RbCsS (space group R-3m, no. 166) | DFT (PBEsol) | shear modulus (Hill average) 7.16 GPa | Young's modulus (Hill average) 18.76 GPa | elastic constant C11 25.21 GPa | elastic constant C12 11.42 GPa | elastic constant C13 12.63 GPa
Y6TeS12 (space group R-3, no. 148) | PET-OMat-S (machine-learned potential) | shear modulus (Hill average) 10.32 GPa | Young's modulus (Hill average) 29.29 GPa | elastic constant C11 88.26 GPa | elastic constant C12 58.13 GPa | elastic constant C13 45.34 GPa | elastic constant C33 77.63 GPa
PtCaGe (space group Imm2, no. 44) | SevenNet-0 (machine-learned potential) | shear modulus (Hill average) 23.74 GPa | Young's modulus (Hill average) 64.48 GPa | Poisson's ratio (Hill average) 0.358 | longitudinal speed of sound in a polycrystal 3.591 km/s | transverse speed of sound in a polycrystal 1.688 km/s | elastic Debye temperature 206.8 K
MnGeF6 (space group P-1, no. 2) | PET-OMat-S (machine-learned potential) | shear modulus (Hill average) 23.18 GPa | Young's modulus (Hill average) 51.36 GPa | highest zone-centre vibration of the computed cell 601.6 cm⁻¹ | Poisson's ratio (Hill average) 0.108 | longitudinal speed of sound in a polycrystal 3.828 km/s | transverse speed of sound in a polycrystal 2.538 km/s
Al4SbBi3 (space group P-43m, no. 215) | PET-OMAD-S (machine-learned potential) | shear modulus (Hill average) 24.15 GPa | Young's modulus (Hill average) 60.04 GPa | elastic constant C11 61.05 GPa | elastic constant C12 27.91 GPa | elastic constant C44 31.09 GPa | Poisson's ratio (Hill average) 0.243
Y2TeSeH2 (space group P-6m2, no. 187) | PET-OMat-S (machine-learned potential) | shear modulus (Hill average) 56.48 GPa | Young's modulus (Hill average) 135.9 GPa | elastic constant C11 143.5 GPa | elastic constant C12 40.02 GPa | elastic constant C13 40.12 GPa | elastic constant C33 158.9 GPa
YLa3TeSe3At4 (space group Cm, no. 8) | rVV10 | shear modulus (Hill average) 7.49 GPa | Young's modulus (Hill average) 20.41 GPa | highest zone-centre vibration of the computed cell 173.2 cm⁻¹ | energy of mixing from La4TeSe3At4 and Y4TeSe3At4 in the Cm structure 11.18 meV/atom | Poisson's ratio (Hill average) 0.363 | hole mass (harmonic mean over directions) 0.511 m_e
ZrGe2O6 (space group P-31m) | PET-MAD-S 1.6 (machine-learned potential) | shear modulus (Hill average) 119.1 GPa | Young's modulus (Hill average) 303.2 GPa | elastic constant C11 407.2 GPa | elastic constant C12 168.9 GPa | elastic constant C13 143.5 GPa | elastic constant C33 306.5 GPa